At the r2SCAN+rVV10 level, Ba3 P4 Zn2 [No. 12] (for T = 600 K) shows a lattice thermal conductivity of 1.2 W/m·K, an isotope-pure lattice thermal conductivity (LTC) of 1.2 W/m·K, a lattice thermal conductivity at a grain size of 100 nm of 0.95 W/m·K, a lattice thermal diffusivity αL of 0.73 mm²/s, a volumetric heat capacity at constant volume of 1.60 MJ/(m³ K) and a mode-heat-capacity-weighted average anharmonic linewidth as a percentage of frequency of 6.0. According to r2SCAN+rVV10, Al1 As1 In2 Se3 [No. 8] (for T = 600 K) has a lattice thermal conductivity along the a axis of 1.6 W/m·K, a κL,b of 3.0 W/m·K and a lattice thermal conductivity along the c axis of 1.6 W/m·K. At the r2SCAN+rVV10 level, In1 Sb1 Se1 [No. 6] (for T = 300 K) shows a lattice thermal conductivity along the a axis of 2.0 W/m·K, a κL,b of 7.0 W/m·K and a lattice thermal conductivity along the c axis of 0.98 W/m·K. At the r2SCAN+U level, ZnMnO3 [R-3] (at 300 K) shows a lattice thermal conductivity along the a axis of 12 W/m·K, a κL,b of 12 W/m·K and a lattice thermal conductivity along the c axis of 7.9 W/m·K. At the r²SCAN level, 6H-RbZnF3 (for T = 300 K) shows a lattice thermal conductivity along the a axis of 1.9 W/m·K, a κL,b of 1.9 W/m·K and a lattice thermal conductivity along the c axis of 2.0 W/m·K. According to r²SCAN, Ga1 Ir1 Ru1 Zr1 [No. 216] (for T = 300 K) has a lattice thermal conductivity of 11 W/m·K, an isotope-pure lattice thermal conductivity (LTC) of 12 W/m·K, a lattice thermal conductivity at a grain size of 100 nm of 7.9 W/m·K, a lattice thermal diffusivity αL of 4.5 mm²/s, a volumetric heat capacity at constant volume of 2.52 MJ/(m³ K) and a mode-heat-capacity-weighted average anharmonic linewidth as a percentage of frequency of 0.45. According to r²SCAN, BaErCuS3 [Cmcm] (at 300 K) has a lattice thermal conductivity of 2.9 W/m·K, an isotope-pure lattice thermal conductivity (LTC) of 2.9 W/m·K, a lattice thermal conductivity at a grain size of 100 nm of 2.2 W/m·K, a lattice thermal diffusivity αL of 1.7 mm²/s, a volumetric heat capacity at constant volume of 1.70 MJ/(m³ K) and a mode-heat-capacity-weighted average anharmonic linewidth as a percentage of frequency of 1.8. According to r²SCAN, Hg1 Ho2 O4 [No. 12] (for T = 300 K) has a lattice thermal conductivity of 5.1 W/m·K, an isotope-pure lattice thermal conductivity (LTC) of 5.1 W/m·K, a lattice thermal conductivity at a grain size of 100 nm of 3.2 W/m·K, a lattice thermal diffusivity αL of 2.2 mm²/s, a volumetric heat capacity at constant volume of 2.35 MJ/(m³ K) and a mode-heat-capacity-weighted average anharmonic linewidth as a percentage of frequency of 2.2. At the r²SCAN level, B4 O7 Sn1 [No. 31] (for T = 600 K) shows a lattice thermal conductivity along the a axis of 2.7 W/m·K, a κL,b of 4.7 W/m·K and a lattice thermal conductivity along the c axis of 4.5 W/m·K. At the r2SCAN+U level, BiCoO(PO4) [P21/c] (at 600 K) shows a lattice thermal conductivity of 1.4 W/m·K, an isotope-pure lattice thermal conductivity (LTC) of 1.4 W/m·K, a lattice thermal conductivity at a grain size of 100 nm of 1.2 W/m·K, a lattice thermal diffusivity αL of 0.48 mm²/s, a volumetric heat capacity at constant volume of 2.89 MJ/(m³ K) and a mode-heat-capacity-weighted average anharmonic linewidth as a percentage of frequency of 6.2. According to r²SCAN, B6 Ga1 O18 Sc1 Sr6 [No. 148] (for T = 600 K) has a lattice thermal conductivity along the a axis of 1.4 W/m·K, a κL,b of 1.4 W/m·K and a lattice thermal conductivity along the c axis of 1.9 W/m·K. At the r²SCAN level, Al2 Bi1 S4 [No. 126] (for T = 600 K) shows a lattice thermal conductivity of 2.7 W/m·K, an isotope-pure lattice thermal conductivity (LTC) of 2.7 W/m·K, a lattice thermal conductivity at a grain size of 100 nm of 1.9 W/m·K, a lattice thermal diffusivity αL of 1.7 mm²/s, a volumetric heat capacity at constant volume of 1.61 MJ/(m³ K) and a mode-heat-capacity-weighted average anharmonic linewidth as a percentage of frequency of 3.4. According to r²SCAN, F6 Rh1 Ru1 [No. 148] (for T = 300 K) has a lattice thermal conductivity of 21 W/m·K, an isotope-pure lattice thermal conductivity (LTC) of 21 W/m·K, a lattice thermal conductivity at a grain size of 100 nm of 13 W/m·K, a lattice thermal diffusivity αL of 7.4 mm²/s, a volumetric heat capacity at constant volume of 2.78 MJ/(m³ K) and a mode-heat-capacity-weighted average anharmonic linewidth as a percentage of frequency of 1.8. At the r2SCAN+U level, NiTiF6 [R-3] (at 600 K) shows a lattice thermal conductivity of 3.2 W/m·K, an isotope-pure lattice thermal conductivity (LTC) of 3.2 W/m·K, a lattice thermal conductivity at a grain size of 100 nm of 2.9 W/m·K, a lattice thermal diffusivity αL of 1.0 mm²/s, a volumetric heat capacity at constant volume of 3.10 MJ/(m³ K) and a mode-heat-capacity-weighted average anharmonic linewidth as a percentage of frequency of 5.9. At the r²SCAN level, 2H-AgAlO2 (for T = 600 K) shows a lattice thermal conductivity of 18 W/m·K, an isotope-pure lattice thermal conductivity (LTC) of 18 W/m·K, a lattice thermal conductivity at a grain size of 100 nm of 14 W/m·K, a lattice thermal diffusivity αL of 5.3 mm²/s, a volumetric heat capacity at constant volume of 3.45 MJ/(m³ K) and a mode-heat-capacity-weighted average anharmonic linewidth as a percentage of frequency of 2.1. According to r²SCAN, o-Zr3N4 (for T = 600 K) has a lattice thermal conductivity along the a axis of 2.0 W/m·K, a κL,b of 4.3 W/m·K and a lattice thermal conductivity along the c axis of 2.4 W/m·K.